First-principles data

Ta2FeBa3O9 in P-3m1, (0001)-plane biaxial strain: -3%
functional: DFT-HSE06
largest spin moment on one atom: 3.697 μB

MoNiF6 in R-3, +1.2% uniaxial deformation along [0001]
functional: DFT-r2SCAN
largest spin moment on one atom: 1.733 μB
energy relative to the unstrained cell: 0.361 meV/atom
uniaxial stress, positive in tension: 0.808 GPa